First-principles data

* MeSO3H adsorbed on bare W(110), 0.88 intact molecules per nm²: r²SCAN+rVV10 (remark: at best metastable, as a reacted form is lower in r2SCAN+rVV10) net Bader charge on the adsorbate -0.15 e, work function change on adsorption -0.30 eV
* CHC(CH)OH on Ni(111): rev-vdW-DF2 net Bader charge on the adsorbate -0.64 e, work function change on adsorption (one adsorbate per 0.85 nm²) -0.67 eV, highest harmonic wavenumber of the adsorbate 3622 cm-1
* adsorbed atomic Cl on Al/Ni-terminated, (110)-oriented NiAl predosed with O to a coverage of 8.5 × 10¹⁴ atoms/cm², 0.94 nm² surface supercell: rev-vdW-DF2 (remark: the surface itself rearranges; the layer rearranges into a higher form than its reference, and a lower one may exist) net Bader charge on the adsorbate -0.75 e, work function change on adsorption -0.26 eV, highest harmonic wavenumber of the adsorbate 243 cm-1
* CO$_{2}$ adsorbed on bare Ti-terminated TiN(111), 1.08 intact molecules per nm²: r²SCAN+rVV10 (remark: the slab's magnetism is unchecked; the slab's magnetism is probably much exaggerated; at best metastable, as a reacted form is lower in r2SCAN+rVV10) net Bader charge on the adsorbate -1.95 e, work function change on adsorption 0.01 eV, magnitude of the adsorbate's Hirshfeld spin moment 0.01 μB
* Co(acac) adsorbed on Co(0001), acac: acetylacetonate: rev-vdW-DF2 net Bader charge on the adsorbate -0.73 e, work function change on adsorption (one adsorbate per 0.85 nm²) -0.82 eV, highest harmonic wavenumber of the adsorbate 3081 cm-1
* Al(CH3CH(CH2)CH3)Cl adsorbed on Al-terminated γ-TiAl(110): rev-vdW-DF2 net Bader charge on the adsorbate -0.61 e, work function change on adsorption (one adsorbate per 1.37 nm²) 0.10 eV, highest harmonic wavenumber of the adsorbate 2993 cm-1
* CoCp2 adsorbed on β-Si3N4(0001) with 6.0 OH and 6.0 NH per nm², 0.67 intact molecules per nm²: r²SCAN+rVV10 (remark: the surface is metastable, as it has a lower form) net Bader charge on the adsorbate 0.06 e, vacuum level shift on adsorption -0.61 eV, magnitude of the adsorbate's Hirshfeld spin moment 0.98 μB
* CH$_{3}$C(CH$_{2}$)(CH$_{3}$)N adsorbed on tetragonal MoSi$_{2}$(110) with mixed Mo/Si termination: rev-vdW-DF2 net Bader charge on the adsorbate -1.72 e, work function change on adsorption (one adsorbate per 1.25 nm²) -0.26 eV, highest harmonic wavenumber of the adsorbate 3011 cm-1
* SiN adsorbed on Ru/Si-terminated CsCl-type RuSi(110): rev-vdW-DF2 net Bader charge on the adsorbate -0.93 e, work function change on adsorption (one adsorbate per 0.97 nm²) -0.13 eV, highest harmonic wavenumber of the adsorbate 947 cm-1
* CH(O)CHCHCHCH ring adsorbed on Ir(211): rev-vdW-DF2 net Bader charge on the adsorbate -0.48 e, work function change on adsorption (one adsorbate per 1.09 nm²) -0.73 eV, highest harmonic wavenumber of the adsorbate 3100 cm-1
* RuCp2 adsorbed on Ge(100)-(2×1), with one H on each dimer atom, coverage 0.78 per nm², intact: r²SCAN+rVV10 net Bader charge on the adsorbate 0.00 e, vacuum level shift on adsorption -0.27 eV
* HNMe2 adsorbed on bare α-quartz SiO2(0001), closed by siloxane bridges, 0.70 intact molecules per nm²: r²SCAN+rVV10 net Bader charge on the adsorbate 0.00 e, vacuum level shift on adsorption 0.14 eV
* AlEt3 adsorbed on bare anatase TiO2(101), 0.86 intact molecules per nm²: r²SCAN+rVV10 (remark: at best metastable, as a reacted form is lower in r2SCAN+rVV10) net Bader charge on the adsorbate 0.24 e, vacuum level shift on adsorption -0.08 eV
* adsorbed C$_{6}$H$_{6}$ on Mo(110) with preadsorbed O at 10.7 atoms/nm², 1.12 nm² surface supercell: rev-vdW-DF2 (remark: the layer rearranges into a higher form than its reference, and a lower one may exist; the layer has a lower arrangement that the search missed) net Bader charge on the adsorbate -0.43 e, work function change on adsorption -0.65 eV, highest harmonic wavenumber of the adsorbate 3081 cm-1
* hexafluorobutadiene adsorbed on bare Rh(111), coverage 1.01 per nm², intact: r²SCAN+rVV10 net Bader charge on the adsorbate -0.75 e, work function change on adsorption 0.80 eV
* GaEt3 adsorbed on Si(100)-(2×1), with one H on each dimer atom, coverage 0.85 per nm², intact: r²SCAN+rVV10 net Bader charge on the adsorbate -0.05 e, vacuum level shift on adsorption 0.09 eV
* SiCl adsorbed on the (010) surface of NiSi with mixed Ni/Si termination (lattice parameters b < a < c): rev-vdW-DF2 net Bader charge on the adsorbate 0.10 e, work function change on adsorption (one adsorbate per 1.16 nm²) 0.16 eV, highest harmonic wavenumber of the adsorbate 520 cm-1
* BHOC(CF$_{3}$)(CHC(CF$_{3}$)(O))* on Cu(111): rev-vdW-DF2 net Bader charge on the adsorbate -1.01 e, work function change on adsorption (one adsorbate per 1.41 nm²) 0.31 eV, highest harmonic wavenumber of the adsorbate 3086 cm-1
* LaCp3 adsorbed on hydroxylated α-Al2O3(0001), with 15.3 bridging OH per nm², 0.73 intact molecules per nm²: r²SCAN+rVV10 net Bader charge on the adsorbate 0.01 e, vacuum level shift on adsorption 0.68 eV
* P_ad on the Al/Co-terminated (110) facet of CoAl: rev-vdW-DF2 net Bader charge on the adsorbate -0.64 e, work function change on adsorption (one adsorbate per 0.91 nm²) 0.09 eV, highest harmonic wavenumber of the adsorbate 344 cm-1
* Al(Me-amd) adsorbed on Al-terminated θ-CuAl2(001) precovered with 8.2 N per nm², 1.46 nm² cell, Me-amd: N,N'-dimethylacetamidinate: rev-vdW-DF2 (remark: the surface itself rearranges; the search may have missed a lower arrangement of the layer; may include a further rebuilding of the surface) net Bader charge on the adsorbate 1.60 e, work function change on adsorption -1.23 eV, highest harmonic wavenumber of the adsorbate 3063 cm-1
* CO adsorbed on Al-terminated RuAl(100) precovered with 5.6 I per nm², 1.07 nm² surface supercell: rev-vdW-DF2 (remark: the surface itself rearranges) net Bader charge on the adsorbate -0.54 e, work function change on adsorption 0.03 eV, highest harmonic wavenumber of the adsorbate 1865 cm-1
* MoO$_{2}$Cl$_{2}$/OH:4H-SiC(0001), with each top-layer Si bonded to a single OH, 1.02 intact molecules per nm²: r²SCAN+rVV10 (remark: an idealized termination) net Bader charge on the adsorbate 0.00 e, vacuum level shift on adsorption -0.31 eV
* Ru(tmm) adsorbed on Ru(10-15), tmm: trimethylenemethane: rev-vdW-DF2 net Bader charge on the adsorbate -0.33 e, work function change on adsorption (one adsorbate per 1.35 nm²) -0.35 eV, highest harmonic wavenumber of the adsorbate 3091 cm-1